crystal  symmetry  case  method  remark  enthalpy of formation [eV/atom]
Pd₆Ni₂AgSn₃  C2/m, No. 12  -  vdW-DF-C09  doubtful: it includes the strain energy of another functional's geometry  -0.34
SrCaMg₂Zn₂Ge₄  C222, No. 21  -  PET-OMAD-S (machine-learned potential)  -  -0.41
Sc₂HfIr₃  P4/mmm, No. 123  -  HSE06  doubtful: it includes the strain energy of another functional's geometry  -1.20
TiSTe  P2/m, No. 10  freestanding sheet, 1-layer  rVV10  -  -0.94